Simulation summary

Be/Zr co-doped rocksalt AlN with 8.33% Be and 8.33% Zr on the cation sites, zero external stress, random alloy modelled by one Al40Be4Zr4N48 SQS
functional: r2SCAN+rVV10
effective coordination number of N: 5.5
mean bond length of N: 2.019 Å

zb-GaN:Be,Hf with Be on 25% and Hf on 25% of cation sites, zero external stress, random alloy modelled by one Ga24Be12Hf12N48 SQS
functional: r2SCAN+rVV10
effective coordination number of N: 3.8
mean bond length of N: 1.932 Å

nonpolar layered hexagonal Al0.67Sc0.33N with its layers held flat and hafnium substituting for 8.33% of the cations and carbon for 8.33% of the anions, zero external stress, random alloy modelled by one Al28Sc16Hf4C4N44 SQS
functional: r2SCAN+rVV10
effective coordination number of N: 4.4
mean bond length of N: 2.035 Å
effective coordination number of C: 4.8
mean bond length of C: 2.069 Å

layered hexagonal (held flat) AlN with Mg on 8.33% of the cation sites and Hf on 8.33% of the cation sites, clamped to the wurtzite phase's (0001) plane at -1% biaxial strain, one quasi-random Al40Mg4Hf4N48 cell
functional: r2SCAN+rVV10
effective coordination number of N: 3.4
mean bond length of N: 1.832 Å

layered hexagonal AlN co-doped with 4.17 cat% In and 4.17 cat% Lu, held flat, zero external stress, random alloy modelled by one Al44In2Lu2N48 SQS
functional: r2SCAN+rVV10
effective coordination number of N: 4.5
mean bond length of N: 1.962 Å

V,N-codoped polar orthorhombic ZrO2 (Pca2₁) with V on 3.12% of cation sites and N on 1.56% of anion sites, zero external stress, random alloy modelled by one Zr31VO63N SQS
functional: r2SCAN+rVV10
effective coordination number of N: 1.0
mean bond length of N: 1.642 Å

Mg/Sn co-doped rocksalt GaN with 4.17% Mg and 4.17% Sn on the cation sites, zero external stress, random alloy modelled by one Ga44Mg2Sn2N48 SQS
functional: r2SCAN+rVV10
effective coordination number of N: 6.0
mean bond length of N: 2.114 Å